Computed values

| Formula | System | Method | Remark | E_bind (E_F at Si VBM, relative to interstitial H at 7.9 Å depth in Si, positive = bound) [eV] | Binding energy relative to interstitial H at a depth of 7.9 Å in the Si (positive if bound) with the Fermi level at Si midgap [eV] | E_bind w.r.t. interstitial H lying 7.9 Å into the Si (ε_F = E_CBM of Si, positive if exothermic) [eV] |
|---|---|---|---|---|---|---|
| H-decorated •Si≡Si_3 center in the near-interface region of a HfSiO4/Si(001) stack | 0.7 Å into the Si from interface 1, the upper (001) face of Si against HfSiO4 | r²SCAN | one site in one model; a lower structure may be missing; the same calculation in HSE06 missed its lab check | 2.16 | 2.54 | 2.42 |